Calculated properties

Formula  Symmetry  Case  Theory  Remark  Result
ZrTe  -  neutral Zr-on-Te antisite in a sheet, 36-atom cell, Zr-rich  DFT (PBEsol)  doubtful  defect formation energy 1.62 eV
hexagonal W$_{2}$Fe$_{3}$P  P6$_{3}$/mmc  -  DFT (PBEsol)  -  average DOS within approximately ±0.4 eV of the Fermi level 1.217 states/eV per atom; spin polarisation in the vicinity of the Fermi level -25.70 %; largest local spin magnetic moment μ$_{spin}$ 0.723 μB
corundum-type V2O3  R-3c  Zr substituting for V, 1 in 16  r2SCAN meta-GGA  -  average DOS within approximately ±0.4 eV of the Fermi level 0.436 states/eV per atom; spin polarisation in the vicinity of the Fermi level 99.36 %; total spin moment m$_{s}$ of the cell 31 μB; largest local spin magnetic moment μ$_{spin}$ 1.723 μB
Hf4Rh3Zn  I4/mmm  (100) surface, 6.9 Å film  DFT (PBEsol)  doubtful: the cells may differ in a second way, such as a distortion that only some of them made, so their differences needn't come from the stated change  work function φ 4.21 eV
monoclinic FrTl$_{2}$In  P2$_{1}$/m  V$_{\mathrm{Tl}}^{0}$ center (site 2 of 2), vs. pure elements, 32 atoms/cell  DFT (PBEsol)  -  defect formation energy 0.41 eV
trigonal RbNaTeBr$_{6}$  P312  (11-20) facet, 14.7-Å-thick slab  DFT (PBEsol)  -  conduction band minimum below the vacuum level 4.73 eV
Ba2Pt2Al  R-3m  -  DFT (PBEsol)  -  length of lattice vector a 4.354 angstrom; lattice parameter c 29.63 angstrom; density ρ 7.085 g/cm³; mean nearest-neighbour (NN) spacing 2.834 angstrom; minimum nearest-neighbour distance 2.596 angstrom
monoclinic YPdGe$_{2}$  C2/m  Ni$_{\mathrm{Pd}}$ center, 1 out of 8  r²SCAN+rVV10  doubtful: it includes the strain energy of another functional's geometry  substitution energy 0.24 eV
Ta4In  I4/m  (001) surface, 6.9 Å film  r2SCAN meta-GGA  -  E$_{surf}$ 2.47 J m⁻²
monoclinic ordered Zr$_{0.5}$Ti$_{0.5}$Te$_{2}$  C2/m  sheet, thickness of 2 layers  r²SCAN+D3(BJ)  doubtful  work function φ 4.97 eV
LaCoPO  -  (100) film, approximately 10 Å thick, with Y on the outermost La sites  r2SCAN meta-GGA  -  work function φ 4.13 eV
cubic NbCr$_{4}$Ga  F-43m  V$_{\mathrm{Nb}}^{0}$ center, simulation box of 24 atoms  AM05  -  average DOS within approximately ±0.4 eV of the Fermi level 0.875 states/eV per atom